Calculated properties

compound & symmetry & method & result & lab value \\
\hline
W$_2$HfN$_4$ & Pnnm & r2SCAN meta-GGA & density 12.65 g/cm³; energy above competing phases -112 meV/atom; cohesive energy 7.02 eV/atom; states at Fermi level 0.02 per eV per atom & - \\
CuPt5O8 & P-4m2 & GGA-PBEsol & density 11.45 g/cm³; states at Fermi level 0.77 per eV per atom & - \\
Mn$_3$ZnSe$_4$ & Pmn2$_1$ & r2SCAN meta-GGA & energy of formation -0.91 eV/atom & - \\
SnGaMn$_6$ & P-6m2 & r2SCAN meta-GGA & net moment 0.95 μB/atom & - \\
Ga$_3$Zr$_3$Hf$_2$Li & P6$_3$/mcm & r2SCAN meta-GGA & volume 19.1 Å³/atom & - \\
ZnMnCl4 & Fdd2 & r²SCAN+U & volume 21.7 Å³/atom & - \\
barium iodate (Ba(IO$_3$)$_2$) & C2/c & GGA-PBE & energy of formation -1.05 eV/atom & formation enthalpy = -1.149 eV/atom (298 K) \\
tetragonal LuFe$_{4}$P$_{2}$ & #136 & r2SCAN meta-GGA & largest atomic moment 2.65 μB; magnetisation 1.26 T; size of the spin polarisation at Fermi level 59 %; lead of parallel spins over the best other order 41.8 meV per magnetic atom & - \\
Na2CdS2 & Pccn & r2SCAN meta-GGA & calculated band gap 2.37 eV & - \\
orthorhombic barium strontium manganese phosphide BaSrMn$_{2}$P$_{4}$ & Amm2 & r2SCAN meta-GGA & largest atomic moment 3.74 μB; magnetisation 0.00 T; lead of parallel spins over the best other order -530.8 meV per magnetic atom & - \\
UCaF$_6$ & P4$_2$/m & r²SCAN+U & density 5.67 g/cm³ & - \\
TaLu$_2$RbO$_6$ & P2$_1$/m & HSE06 hybrid DFT & calculated least direct gap 4.66 eV & - \\